Calculated properties

Ca₄BiTeSBr (#119) by DFT-LDA → calculated band-gap energy 1.07 eV
Ti8Fe2ZnCd (I4/mmm), -0.75% uniaxial strain along [001] by HISS → calculated band-gap energy 0.00 eV
BaLaCu₂Sb₂ (#164) by WC → calculated band-gap energy 0.00 eV
K₂GaH₅ (#123) by HSE06 hybrid DFT → calculated band-gap energy 2.05 eV
AuAlSe₂ (#13) by HSE06 hybrid DFT → calculated band-gap energy 1.38 eV
ZnO (#156), +2.4% equibiaxial strain in (0001) by DD-RSH-CAM → calculated band-gap energy 3.68 eV [experimental value: unstrained ZnO (wurtzite, P63mc): band gap = 3.35 eV (300 K, direct)]
CdZn3S2Se2 (R3m), on the lattice of MgZn3S2Se2 by evGW@r²SCAN → calculated band-gap energy 2.30 eV
Cs2HgSnSe4 (I-4) by HSE06 hybrid DFT → calculated band-gap energy 1.77 eV
Ag₂Cu₂Sn (#107) by HSE06 hybrid DFT → calculated band-gap energy 0.00 eV
LaCu₂BiO₂Se₂ (#99) by HSE06 hybrid DFT → calculated band-gap energy 1.02 eV
AcGaF₆ (#166), external pressure of 8 GPa by HSE06 hybrid DFT → calculated band-gap energy 9.04 eV
HfZr₃C₂N₂ (#65) by HSE06 hybrid DFT → calculated band-gap energy 0.00 eV
PbCd₂Se₃ (#44), same cell size and shape as PbCd₂S₃ by HSE06 hybrid DFT → calculated band-gap energy 1.90 eV
BaCaMo4O8 (Amm2), +2.4% uniaxial strain along [001] by HSE06 hybrid DFT → calculated band-gap energy 0.00 eV
Mg₄SO₃ (#38) by r2SCAN meta-GGA → calculated band-gap energy 2.35 eV
CdZnTe2 (R3m) by PBEsol+D3(BJ) → calculated band-gap energy 0.81 eV
B2 TiRu (#221) by r²SCAN+SOC → calculated band-gap energy 0.00 eV [experimental value: band gap = 0 eV (B2, a metal, no gap)]
ZrTa₃Zn₂ (#42) by optB88-vdW → calculated band-gap energy 0.00 eV
Na₃H₂F (#71), external pressure of 1.5 GPa by r2SCAN meta-GGA → calculated band-gap energy 4.46 eV
Sc₂InGaN₄ (#156), [0001] axis strained uniaxially by -0.8% by evGW0@r²SCAN → calculated band-gap energy 2.56 eV
InAl₄P₂N₃ (#160) by HISS → calculated band-gap energy 0.49 eV
Pb3ZnSTe2Se (Pm) by HSE06 hybrid DFT → calculated band-gap energy 1.21 eV
KVI₃ (#194) by PBEsol+DMFT (remark: not the ground state) → calculated band-gap energy 2.00 eV
Si₃C (#156), external pressure of 5 GPa by SCAN → calculated band-gap energy 0.00 eV
Sc₂TaNbO₈ (#2) by DD-r²SCANH → calculated band-gap energy 4.44 eV
AgLaTe₂ (#166) by HSE06 hybrid DFT → calculated band-gap energy 1.74 eV
InGa₅Sb₆ (#156), -3% biaxial strain in (101̄0), no Poisson relaxation by HSE12s → calculated band-gap energy 0.30 eV
Sc₂Se₃ (#62), +4.5% biaxial strain in (001), no Poisson relaxation by HSE06 hybrid DFT → calculated band-gap energy 1.21 eV [experimental value: unstrained Sc2Se3 (Fddd): band gap = 2.13 eV]
Y3Sc2GaN6 (C2/m), on the lattice of Y3Sc2InN6 by HSE06 hybrid DFT → calculated band-gap energy 1.53 eV
orthorhombic WSnO₄, +1% equibiaxial strain in (001) by DD-r²SCANH → calculated band-gap energy 2.82 eV [experimental value: unstrained WSnO4 (α, orthorhombic, Pnna): band gap = 1.7 eV]
YHSe2 (Pmn21) by vdW-DF3-opt1 → calculated band-gap energy 1.41 eV
HfSe₂Br₂ (#2) by RS-DDH → calculated band-gap energy 2.61 eV